Simulation summary

1. third intermediate in the aqueous cleavage of the Si-O bond of SiF3-OAl(OH)3⁻ (a cluster model of a silicate of Al) by HF, 3 further explicit waters, etchant at 1 mol/L, associative path; at this point: adduct: ωB97M-V/SMD//B3LYP-D4 WBI of the Si–O bond to the leaving group 0.42, intrinsic atomic orbital (IAO) charge on the Si center 2.00 e, intrinsic atomic orbital (IAO) charge of the departing oxygen -0.85 e
2. bare α-Al2O3(0001), surface Al atom (bonded to 3 O, and to F of the adsorbate; 0.3 Å above the adsorbate-free surface's top heavy atom; Al-O 1.71 to 1.74 Å, Al-adsorbate F 1.78 Å) beside intact adsorbed SF4, coverage 0.73 per nm²: r2SCAN ΔSCF on r2SCAN+rVV10 geometries (remark: its lab check passed, but had no case like this; partly dissociated, with a bond stretched by over 18%; its calibration, in a metal, may not carry over; at best metastable, as a reacted form is lower) Al 2p3/2 binding energy (referenced to the vacuum level of the adsorbate-free surface, calibrated to one measured line) 78.65 eV
3. diamond cubic Si in Fd-3m, Al on Si's site next to interstitial Cr, net spin 4 μB at charge +1 and 5 μB at charge 0: hybrid DFT (HSE06) (remark: the carrier changes its orbital on the way; such barriers missed their lab check, and real ones can be far lower) nonradiative electron capture barrier in the Marcus approximation, charge state +1 before capture 2.27 eV, hole capture barrier from Marcus theory (initial charge state 0) 0.16 eV
4. TaN in P-62m, Br trapped at a vacancy of Ta, the lowest of the inequivalent Ta sites, Br next to 6 N and 1 Ta: DFT (r2SCAN) (remark: not checked against measurements; the small cell strains the interstitial, raising its energy; includes the vacancy's move to another kind of site) Eb of interstitial Br to the vacancy (no ZPE, Eb > 0 for attraction) 4.95 eV, binding energy Eb between the vacancy and the Br interstitial (zero-point vibrations included, positive if binding is favourable) 4.97 eV
5. an As vacancy near the interface of Al2O3 on As-terminated GaAs(001), 9.4 Å into the GaAs from interface 1, the upper As-terminated (001) face of GaAs against Al2O3, at a site bonded to 4 Ga: hybrid DFT (HSE06) (remark: one site in one model; the defect moves or rebonds away from this site) total spin magnetisation in charge state -2 1 μ_B, minimum gallium–gallium separation across the vacancy in the -2 charge state 2.52 Å, Hirshfeld spin moment of the Ga atom carrying the most spin, charge state -2 0.20 μ_B
6. I on Al₃Ta(110), Al-terminated and precovered with 6.5 I adatoms/nm², slab cell with a surface area of 1.4 nm²: rev-vdW-DF2 (remark: the layer rearranges into a higher form than its reference, and a lower one may exist; an adsorbed state may be short-lived; the layer has a lower arrangement that the search missed) minimum adsorbate–surface I–Al distance 2.77 Å, minimum adsorbate–surface I–Ta distance 3.15 Å
7. β-Si3N4(0001) with 6.0 NH2 and 6.0 NH per nm², band of the symmetric N-H stretch of weakly hydrogen-bonded NH2 bonded to Si (2 modes per cell) at the reacting site after the step N-MoF5* + NH3 → N-MoF4(NH2)* + HF (earlier: MoF6 binds at N-H and loses F as HF; one surface proton had also moved), 1.5 nm² cell: r2SCAN+rVV10 (remark: such values missed their lab check in r2SCAN+rVV10; the product may have lower forms) harmonic wavenumber of the lowest mode in the band 3494 1/cm, max. harmonic freq. in the band 3510 1/cm
8. TiAl3 in I4/mmm, Sb migration by the vacancy mechanism, on Al's site, paired with a vacancy of Al: RPBE on r2SCAN geometries (remark: not checked against measurements) binding energy of the solute–vacancy pair (positive values mean binding) 0.38 eV
9. shorted capacitor of wurtzite Al0.67Sc0.33N (0001) on Pt(111) and under Nb-ended NbN(111), 8 cation planes thick, ordered alloy with zigzag chains of the rarer cation, fcc Pt and rock-salt NbN strained to fit the film, abrupt single-domain model, polarized toward the top interface, at the interface that the polarization points away from: r2SCAN+rVV10 (remark: not checked against measurements; the top electrode is strained by up to 5.0%) interlayer spacing between the last cation layer of the film and the first electrode layer 2.54 Å, out-of-plane buckling of the electrode's atomic layer adjacent to the film 0.41 Å, Q_Bader/A of the electrode's nearer half 0.34 e/nm², Bader atomic charge averaged over the film's outermost N atoms -1.85 e, maximum vertical offset Δz of the film's N from its outermost cations (positive toward the electrode) 0.47 Å
10. α-cristobalite SiO₂(101) surface with 4.9 single silanol groups/nm², reaction B-O-H* + GaMe3 → B-O-GaMe2* + CH4 (next cycle's ligand exchange; following O-H* + BCl3 → O-BCl2* + HCl and then O-BCl2* + H2O → O-BCl(OH)* + HCl and then O-BCl(OH)* + H2O → O-B(OH)2* + HCl; the grafted B is bonded to one O of the surface), A_cell = 1.63 nm²: r2SCAN+rVV10 vacuum-referenced highest occupied level of the unreacted slab -8.05 eV, slab ε_LUMO referenced to the vacuum level (before reaction) -1.42 eV, change in outward electric dipole moment per cell on forming the activated complex from the unreacted surface 0.25 e Å
11. HfN in Fm-3m, Bi migration by the vacancy mechanism, on N's site, paired with a vacancy of N: RPBE on r2SCAN geometries (remark: not checked against measurements; activation energies built on it missed their lab check) 3D migration barrier 2.83 eV, maximum saddle-point energy of the dopant-moving jumps, with the lowest dopant–vacancy pair as zero 2.83 eV
12. amorphous In-Ga-Zn oxide (In:Ga:Zn = 5:1:6), Zn atom (bonded to 4 O; 3.48 Å from the defect) at interstitial H (charge -1; as H on metal; nearest metals Zn at 1.7 Å, In at 1.9 Å, Zn at 2.2 Å, Zn at 3.3 Å and Zn at 3.3 Å): DFT (r2SCAN) (remark: such values missed their lab check; a learned potential made the glass; usually not the lowest form at this charge) QCC C_Q for Zn-67 21.5 MHz, asymmetry ηQ of the quadrupole coupling tensor 0.34